DFT results

Formula; Case; Theory; Remark; Result
pristine TiN(100); "tricarbonyl(trimethylenemethane)ruthenium adsorbed on a full inhibitor layer of methanesulfonic acid (bound by MeSO3H → CH3SO3* + ½ H2; 5.6 per nm²), 1.78 nm² periodic slab, gas held at 10 Pa"; transition-state theory on optB88-vdW//r2SCAN+rVV10; "not checked against measurements; its electronic state is in doubt; with estimated vibrations"; log10 of the fractional coverage of physisorbed or chemisorbed intact molecules in equilibrium with the gas at 250 °C, not counting reactions -9.5
a-SiO2 slab with 4.1 surface OH per nm²; Co(CO)3(NO) adsorbed, 1.45 nm² periodic slab, gas held at 10 Pa; transition-state theory on r2SCAN+rVV10; "not checked against measurements; one patch of a glass that a learned potential made; the slab has a lower form"; log10 of the fractional coverage of physisorbed or chemisorbed intact molecules in equilibrium with the gas at 250 °C, not counting reactions -7.7
a-HfO2 slab with 6.7 surface OH per nm²; "H2O adsorbed on a full inhibitor layer of acetic acid (bound by AcOH + OH* → C2H3O2* + H2O; 6.7 per nm²), 1.19 nm² periodic slab, gas held at 10 Pa"; transition-state theory on HSE06-D3(BJ)//r2SCAN+rVV10; "r2SCAN+rVV10 missed its lab check on layers' densities and losses; one patch of a glass that a learned potential made"; log10 of the fractional coverage of physisorbed or chemisorbed intact molecules in equilibrium with the gas at 250 °C, not counting reactions -6.6
Cu(100)(c(2×2))-Cl with Cl at θ = 0.5 in hollow sites of fourfold coordination; Mo(CO)6 adsorbed, 1.01 nm² periodic slab, gas held at 10 Pa; transition-state theory on optB88-vdW//r2SCAN+rVV10; not checked against measurements; log10 of the fractional coverage of physisorbed or chemisorbed intact molecules in equilibrium with the gas at 250 °C, not counting reactions -8.7
clean W(110) surface; "tetrakis(ethylmethylamido)hafnium adsorbed on a full inhibitor layer of aniline (bound by aniline → C6H6N* + ½ H2; 2.7 per nm²), less one molecule per cell,, 1.48 nm² periodic slab, gas held at 10 Pa"; transition-state theory on optB88-vdW//r2SCAN+rVV10; "not checked against measurements; with estimated vibrations"; log10 of the fractional coverage of physisorbed or chemisorbed intact molecules in equilibrium with the gas at 250 °C, not counting reactions -4.0
amorphous TiO2 at 4.1 OH·nm⁻² bearing the O-Ru(C6H6)(chd·H)* species left when Ru(C6H6)(chd) reacts with O-H* and the H goes onto the chd ring; H2 adsorbed, 1.46 nm² periodic slab, gas held at 10 Pa; transition-state theory on r2SCAN+rVV10; "not checked against measurements; one patch of a glass that a learned potential made"; log10 of the fractional coverage of physisorbed or chemisorbed intact molecules in equilibrium with the gas at 250 °C, not counting reactions -7.7
amorphous MoO3 with 4.1 OH/nm² (model of the native oxide on Mo); "H2O adsorbed on a full inhibitor layer of 3-hexyne (bound by hexyne + H* → C6H11*; 2.7 per nm²), 1.46 nm² periodic slab, gas held at 10 Pa"; transition-state theory on r2SCAN+rVV10; "this method missed its lab check on layers' densities and losses; one patch of a glass that a learned potential made"; log10 of the fractional coverage of physisorbed or chemisorbed intact molecules in equilibrium with the gas at 250 °C, not counting reactions -3.6
hydroxylated rutile-type SnO2(110) with 4.7 μ1-OH and 4.7 μ2-OH per nm²; "MoO2Cl2 adsorbed on a full inhibitor layer of (dimethylamino)trimethylsilane (bound by SiMe3(NMe2) + H* → SiC3H9* + C2H7N; 2.3 per nm²), 1.29 nm² periodic slab, gas held at 10 Pa"; transition-state theory on r2SCAN+rVV10; "not checked against measurements; sensitive to the slab's thickness; with estimated vibrations"; log10 of the fractional coverage of physisorbed or chemisorbed intact molecules in equilibrium with the gas at 400 °C, not counting reactions -10.5
bare WC(0001), W-terminated; "MoCl5 adsorbed on a full inhibitor layer of (dimethylamino)trimethylsilane (bound by SiMe3(NMe2) → SiC4H12N* + CH3*; 1.1 per nm²), 0.88 nm² periodic slab, gas held at 10 Pa"; transition-state theory on optB88-vdW//r2SCAN+rVV10; "not checked against measurements; with estimated vibrations"; log10 of the fractional coverage of physisorbed or chemisorbed intact molecules in equilibrium with the gas at 400 °C, not counting reactions 0.0
amorphous Al2O3 with a surface F density of 7.2 nm⁻²; methoxo(methyl)bis(methylcyclopentadienyl)hafnium adsorbed, 2.22 nm² periodic slab, gas held at 10 Pa; transition-state theory on r2SCAN+rVV10; "not checked against measurements; one patch of a glass that a learned potential made; the slab has a lower form"; log10 of the fractional coverage of physisorbed or chemisorbed intact molecules in equilibrium with the gas at 250 °C, not counting reactions 0.0
wurtzite CoO(0001) with 5.7 bridging OH per nm² (a model of cobalt's native oxide); "HfCl4 adsorbed on a full inhibitor layer of (dimethylamino)trimethylsilane (bound by SiMe3(NMe2) + H* → SiC3H9* + C2H7N; 2.8 per nm²), 1.40 nm² cell, gas at 10 Pa"; transition-state theory on optB88-vdW//r2SCAN+rVV10; "not checked against measurements; this method nearly closes the oxide's gap; with estimated vibrations"; log10 of the fractional coverage of physisorbed or chemisorbed intact molecules in equilibrium with the gas at 250 °C, not counting reactions -9.2
bare cubic TaN(100), distorted; (ethylcyclopentadienyl)(pyrrolyl)ruthenium adsorbed, 1.54 nm² cell, gas at 10 Pa; transition-state theory on optB88-vdW//r2SCAN+rVV10; "not checked against measurements; a structure isn't fully relaxed; its electronic state is in doubt; the adsorbed molecule has a nearly broken bond; the ideal slab's distortion is peculiar to this cell"; log10 of the fractional coverage of physisorbed or chemisorbed intact molecules in equilibrium with the gas at 250 °C, not counting reactions 0.0
Si(110), with one H on each top Si atom; (cyclopentadienyl)tris(dimethylamido)hafnium adsorbed, 1.25 nm² cell, gas at 10 Pa; transition-state theory on r2SCAN+rVV10; not checked against measurements; log10 of the fractional coverage of physisorbed or chemisorbed intact molecules in equilibrium with the gas at 250 °C, not counting reactions -10.2
bare Ru(0001); "H2 adsorbed on a full inhibitor layer of methanethiol (bound by MeSH → CH3S* + ½ H2; 6.3 per nm²), 1.57 nm² cell, gas at 10 Pa"; transition-state theory on optB88-vdW//r2SCAN+rVV10; r2SCAN+rVV10 missed its lab check on layers' densities and losses; log10 of the fractional coverage of physisorbed or chemisorbed intact molecules in equilibrium with the gas at 250 °C, not counting reactions -9.4
amorphous Si3N4 surface with 4.3 NH2 nm⁻² and 4.3 NH nm⁻²; "(cyclopentadienyl)tris(dimethylamido)hafnium adsorbed on a full inhibitor layer of octylphosphonic acid (bound by OctPO3H2 + NH2* → PC8H18O3* + NH3; 4.3 per nm²), less one molecule per cell,, 1.16 nm² periodic slab, gas held at 10 Pa"; transition-state theory on rev-vdW-DF2//r2SCAN+rVV10; "not checked against measurements; one patch of a glass that a learned potential made; the reference layer relaxed to a lower form; the slab has a lower form; with estimated vibrations"; log10 of the fractional coverage of physisorbed or chemisorbed intact molecules in equilibrium with the gas at 250 °C, not counting reactions -10.1
4H-SiC(0001) surface with each outermost Si atom capped by a single H; (cyclopentadienyl)tris(dimethylamido)hafnium adsorbed, 0.98 nm² periodic slab, gas held at 10 Pa; transition-state theory on r2SCAN+rVV10; "not checked against measurements; on the hexagonally stacked one of this polytype's two terraces"; log10 of the fractional coverage of physisorbed or chemisorbed intact molecules in equilibrium with the gas at 250 °C, not counting reactions -9.8